First-principles data

Ba4 O12 Ti1 Zr3 [P4/mmm, tetragonal], at 6 GPa / HSE03 / computed bandgap energy 3.02 eV
Al4 Au1 Co3 [P3m1, trigonal] / PBEsol+SOC / computed bandgap energy 0.00 eV
Al3 Rh2 [I4/mmm, tetragonal] / r2SCAN / computed bandgap energy 0.00 eV
BaSrSbCl [R3m] / DSH / computed bandgap energy 2.08 eV